Simulation summary

With DFT-r2SCAN, we obtain for Al3AsSb2 [P3m1, #156] ((0001)-plane biaxial strain: -2.4%) a strain energy per atom of 13.71 meV per atom and a mean in-plane stress σ∥ (positive = tensile) of -3.467 GPa. With PBEsol+D3(BJ), we obtain for KNaZnO2 [C2/c] a formation energy per atom of -1.52 eV/atom. Calculations on CGeSi4 [P3m1] with PET-OMAD-S (machine-learned potential) (remark: without LO-TO splitting) yield a highest optical phonon frequency at Γ of 727 cm-1. Calculations on Rb2LiIrCl6 [I4/m, #87] with DFT-PBEsol yield a c33 of 31.03 GPa, a c44 of 11.42 GPa, a Poisson's ratio (Voigt–Reuss–Hill average) of 0.346, a longitudinal wave speed cL in a polycrystal of 3.109 km/s, a speed of sound (shear waves, polycrystal) of 1.509 km/s and a θD from elastic constants of 176.0 K. Calculations on Li2YSbTeSe3 [Pm, #6] with DFT-PBEsol yield a conduction-band effective mass of 0.31 m_e. Calculations on ordered Cd0.25Zn0.75S [P-4m2, #115] with DFT-r2SCAN yield a formation energy per atom of -0.94 eV/atom. Calculations on RuPt2Li [P4/mmm, #123] (in the RuPt2Au lattice) with DFT-PBEsol yield a computed band gap of 0.00 eV. With DFT-PBEsol, we obtain for Mg3Pd2PtGa3 [P-62m, #189] an average DOS within approximately ±0.2 eV of the Fermi level of 0.403 states/eV per atom. With DFT-PBEsol, we obtain for CaAu2P4 [I4/mmm] an average DOS within approximately ±0.2 eV of the Fermi level of 0.344 states/eV per atom, a c11 of 107.7 GPa, a c12 of 67.39 GPa, a c13 of 76.12 GPa, a c33 of 143.5 GPa and a c44 of -2.58 GPa. With DFT-r2SCAN, we obtain for FeNi3 [P4/mmm, #123] (remark: not the ground state; doubtful) a highest Gamma-point phonon wavenumber of the calculated cell of 292.0 cm-1. With DFT-r2SCAN, we obtain for SnPb4Se2Te3 [R3m, #160] a harmonic mean of the directional hole effective masses of 0.155 m_e. With DFT-HSE06, we obtain for BaO [P6_3/mmc, #194] (wurtzite-type initial configuration) a computed min. direct gap of 3.430 eV. Experimentally, BaO (NaCl type, Fm-3m) has a smallest direct gap of 3.98 eV (single crystal, 2 K, direct gap at X point).